Calculated properties

[r²SCAN+D4] YO(NO3) (space group Pcca): G = 39 GPa, Young's modulus of elasticity = 96 GPa
[r²SCAN] Ho5Os2Te2 (holmium osmium telluride) (space group No. 63): G = 19 GPa, Young's modulus of elasticity = 47 GPa